DFT results

L21 SnNi2Mg by DFT-PBEsol (remark: without LO-TO splitting) -> highest phonon wavenumber at q = 0 (without LO–TO splitting) 290 cm-1
NbZr2TiN4 in P-6m2 by PET-MAD-S 1.6 (machine-learned potential) (remark: without LO-TO splitting) -> highest phonon wavenumber at q = 0 (without LO–TO splitting) 671 cm-1
α-Ti in P6_3/mmc, -2.4% biaxial strain in the (0001) plane by MEAM (force field) (remark: without LO-TO splitting) -> highest phonon wavenumber at q = 0 (without LO–TO splitting) 260 cm-1
hexagonal close-packed Ru, at 6 GPa by EAM (force field) (remark: without LO-TO splitting) -> highest phonon wavenumber at q = 0 (without LO–TO splitting) 311 cm-1